Computed values

Within HSE06, a substitutional S impurity at the C site paired with a C interstitial (S$_{C}$–C$_{i}$) in 4H-carborundum (P6$_3$mc) (on the hexagonal site of C, net spin 1 μB at charge +1 and 0 μB at charge 0, in a metastable form at charge +1) (remark: it has rearranged away from the named sites; such values missed their lab check) is found to have a reorganization energy in charge state +1, from the optimized geometry of charge state 0 of 0.41 eV, a Huang–Rhys factor on the q = +1 potential energy surface, starting from the q = 0 structure of 7.6, a ħω_eff, charge state q = +1, along the +1/0 configuration coordinate of 46 meV, a reorganization energy in charge state 0, from the optimized geometry of charge state +1 of 0.45 eV, a Huang–Rhys factor on the q = 0 potential energy surface, starting from the q = +1 structure of 8.0 and a ħω_eff, charge state q = 0, along the +1/0 configuration coordinate of 49 meV.

A substitutional Hf impurity at the Si site paired with a vacancy on the N sublattice (Hf$_{Si}$–V$_{N}$) in β-trisilicon tetranitride (on the N site with 3 Si neighbours at a mean 1.73 Å, net spin 0 μB at charge +3 and 1 μB at charge +2, in a metastable form at charge +2) was studied in DD-r²SCAN (remark: one charge is never the lowest (negative U); such values missed their lab check), where its reorganization energy in charge state +3, from the optimized geometry of charge state +2 equals 1.53 eV and its reorganization energy in charge state +2, from the optimized geometry of charge state +3 equals 1.77 eV.

A substitutional F impurity at the O site paired with a substitutional S impurity at the O site (F$_{O}$–S$_{O}$) in alpha-quartz silicon(IV) oxide (P3$_2$21) (net spin 1 μB at charge 0 and 0 μB at charge -1, in a metastable form at charge 0) was studied in HSE06 (remark: it has rearranged away from the named sites; one charge is never the lowest (negative U); such values missed their lab check), where its reorganization energy in charge state 0, from the optimized geometry of charge state -1 equals 1.81 eV and its reorganization energy in charge state -1, from the optimized geometry of charge state 0 equals 3.31 eV.

Al on Hf's site next to a vacancy of O in monoclinic HfO2 (P21/c) (on the O site with 3 Hf neighbours at a mean 2.08 Å, net spin 0 μB at charge +1 and 1 μB at charge 0) was studied in HSE06 (remark: such values missed their lab check), where its reorganization energy in charge state +1, from the optimized geometry of charge state 0 equals 1.19 eV, its Huang–Rhys factor on the q = +1 potential energy surface, starting from the q = 0 structure equals 38, its ħω_eff, charge state q = +1, along the +1/0 configuration coordinate equals 26 meV, its reorganization energy in charge state 0, from the optimized geometry of charge state +1 equals 1.14 eV, its Huang–Rhys factor on the q = 0 potential energy surface, starting from the q = +1 structure equals 37 and its ħω_eff, charge state q = 0, along the +1/0 configuration coordinate equals 26 meV.